Computed values

Within r2SCAN meta-GGA, MgPd3Zn3 (space group R-3m, No. 166) is found to have an orbital-resolved DOS at E_F for Pd 4d (eV⁻¹ per Pd atom) of 0.18 and an orbital-resolved DOS at E_F for Zn 3d (eV⁻¹ per Zn atom) of 0.006.
CaPtGe3 (space group I4mm) was studied in r2SCAN meta-GGA, where its orbital-resolved DOS at E_F for Ca 3d (eV⁻¹ per Ca atom) equals 0.15, its orbital-resolved DOS at E_F for Pt 5d (eV⁻¹ per Pt atom) equals 0.21, its orbital-resolved DOS at E_F for Ge 4s (eV⁻¹ per Ge atom) equals 0.040 and its orbital-resolved DOS at E_F for Ge 4p (eV⁻¹ per Ge atom) equals 0.28.